{"compound": "thortveitite-type dicobalt diphosphate", "system": "(110) surface plane, 10.0 Å thick layer", "method": "hybrid DFT (HSE06)", "surface energy [J m-2]": 0.35}
{"compound": "SrMgAg", "space_group": "Pnma", "system": "(100) surface, 7.7 Å film", "method": "HSEsol", "remark": "doubtful: it includes the strain energy of another functional's geometry", "surface energy [J m-2]": 0.69}
{"compound": "monoclinic AsHSr", "space_group": "P21/m, #11", "system": "(110) surface plane, 12.6 Å thick layer", "method": "hybrid DFT (HSE06)", "surface energy [J m-2]": 0.32}
{"compound": "orthorhombic CuScSeSrTe2", "space_group": "Cmcm, #63", "system": "(110) surface plane, 4.0 Å thick layer", "method": "hybrid DFT (HSE06)", "surface energy [J m-2]": 0.52}
{"compound": "Sr6Zn5Al", "space_group": "Cmmm", "system": "(010) surface, 16.2 Å film", "method": "r²SCAN+D3(BJ)-ATM", "surface energy [J m-2]": 0.66}
{"compound": "cubic SnTa", "space_group": "P213, #198", "system": "(001) surface plane, 5.4 Å thick layer", "method": "DFT-PBEsol", "surface energy [J m-2]": 1.42}
{"compound": "orthorhombic In2MgSr8", "space_group": "Immm, #71", "system": "(010) surface plane, 9.6 Å thick layer", "method": "hybrid DFT (HSE06)", "remark": "doubtful: it includes the strain energy of another functional's geometry", "surface energy [J m-2]": 0.40}
{"compound": "BaRu2Ge2", "space_group": "Fddd", "system": "(010) surface, 7.9 Å film", "method": "r²SCAN+SOC", "remark": "doubtful: it includes the strain energy of another functional's geometry", "surface energy [J m-2]": 1.56}
{"compound": "monoclinic Ga4Ir2Sc3", "space_group": "C2/m, #12", "system": "(100) surface plane, 8.5 Å thick layer", "method": "hybrid DFT (HSE06)", "remark": "doubtful: it includes the strain energy of another functional's geometry", "surface energy [J m-2]": 1.68}
{"compound": "tetragonal AuPd3", "space_group": "I4/mmm, #139", "system": "(100) surface plane, 7.9 Å thick layer", "method": "r²SCAN+SOC", "remark": "doubtful: it includes the strain energy of another functional's geometry", "surface energy [J m-2]": 1.64}
{"compound": "Y2NBi", "space_group": "P4/nmm", "system": "(100) surface, 9.0 Å film", "method": "DFT (r2SCAN)", "surface energy [J m-2]": 1.08}
{"compound": "W6Mo", "space_group": "I4/mmm", "system": "(001) surface, 11.0 Å film", "method": "r²SCAN+SOC", "remark": "doubtful: it includes the strain energy of another functional's geometry", "surface energy [J m-2]": 4.36}
{"compound": "tetragonal CoLaPdSb2", "space_group": "P4/nmm, #129", "system": "(110) surface plane, 9.0 Å thick layer", "method": "SCAN+rVV10", "remark": "doubtful: it includes the strain energy of another functional's geometry", "surface energy [J m-2]": 1.21}
{"compound": "orthorhombic PbS2 (lead disulfide)", "space_group": "Pnnm, #58", "system": "(001) surface plane, 10.9 Å thick layer", "method": "hybrid DFT (HSE06)", "surface energy [J m-2]": 0.27}
{"compound": "trigonal BaNb2O8Zr", "space_group": "P-3m1, #164", "system": "(10-10) surface plane, 5.1 Å thick layer", "method": "hybrid DFT (HSE06)", "surface energy [J m-2]": 1.74}
{"compound": "MgZrPd2", "space_group": "Fm-3m", "system": "(110) surface, 6.9 Å film", "method": "rVV10", "remark": "doubtful: it includes the strain energy of another functional's geometry", "surface energy [J m-2]": 1.46}
{"compound": "GaNbO4", "space_group": "Pnc2", "system": "(010) surface, 7.0 Å film", "method": "DFT-PBEsol", "surface energy [J m-2]": 1.66}
{"compound": "orthorhombic Nb2Ti", "space_group": "Cmcm, #63", "system": "(001) surface plane, 11.9 Å thick layer", "method": "DFT-PBEsol", "surface energy [J m-2]": 2.10}
{"compound": "tetragonal La4ScY4", "space_group": "I4/mmm, #139", "system": "(001) surface plane, 10.1 Å thick layer", "method": "r²SCAN+SOC", "remark": "doubtful: it includes the strain energy of another functional's geometry", "surface energy [J m-2]": 0.86}
{"compound": "MgHf2Ni4Al", "space_group": "P-3m1", "system": "(11-20) surface, 10.3 Å film", "method": "DFT (r2SCAN)", "surface energy [J m-2]": 1.95}
{"compound": "Pd2AuSn4", "space_group": "R-3m", "system": "(10-11) surface, 11.2 Å film", "method": "DFT (r2SCAN)", "surface energy [J m-2]": 0.65}
{"compound": "monoclinic Ag4AuPd", "space_group": "C2/m, #12", "system": "(100) surface plane, 12.8 Å thick layer", "method": "EAM (force field)", "surface energy [J m-2]": 1.07}
{"compound": "GaLiO6Si2 clinopyroxene", "space_group": "C2/c, #15", "system": "(001) surface plane, 5.0 Å thick layer", "method": "HISS", "remark": "doubtful: it includes the strain energy of another functional's geometry", "surface energy [J m-2]": 1.48}
{"compound": "monoclinic BaCs2I4", "space_group": "C2/m, #12", "system": "(010) surface plane, 12.7 Å thick layer", "method": "DFT-PBEsol", "surface energy [J m-2]": 0.22}
{"compound": "YAlCO", "space_group": "R-3m", "system": "(11-20) surface, 5.2 Å film", "method": "DFT-PBEsol", "surface energy [J m-2]": 2.00}
{"compound": "monoclinic Cs2Se4Sn2Sr", "space_group": "C2/m, #12", "system": "(010) surface plane, 4.2 Å thick layer", "method": "DFT (r2SCAN)", "remark": "doubtful: the cells may differ in a second way, such as a distortion that only some of them made, so their differences needn't come from the stated change", "surface energy [J m-2]": 0.25}
{"compound": "tetragonal BaInP", "space_group": "P4/nmm, #129", "system": "(100) surface plane, 11.3 Å thick layer", "method": "DFT (r2SCAN)", "surface energy [J m-2]": 0.61}
{"compound": "tetragonal Al3FeMn2", "space_group": "P4/mmm, #123", "system": "(110) surface plane, 6.0 Å thick layer", "method": "DFT-PBEsol", "surface energy [J m-2]": 2.27}
{"compound": "Mg4Zn3", "space_group": "P63/m", "system": "(10-11) surface, 7.7 Å film", "method": "DFT-PBEsol", "surface energy [J m-2]": 0.85}
{"compound": "rhombohedral ordered InTe0.4Se0.4S0.2", "space_group": "R3m, #160", "system": "(11-20) surface plane, 6.2 Å thick layer", "method": "SevenNet-l3i5 (machine-learned potential)", "surface energy [J m-2]": 0.16}
{"compound": "orthorhombic BaGaPd2", "space_group": "Pmmn, #59", "system": "(100) surface plane, 8.7 Å thick layer", "method": "SevenNet-l3i5 (machine-learned potential)", "surface energy [J m-2]": 0.57}
{"compound": "cubic CrSbSe", "space_group": "P213, #198", "system": "(001) surface plane, 9.4 Å thick layer", "method": "DFT (r2SCAN)", "surface energy [J m-2]": 0.71}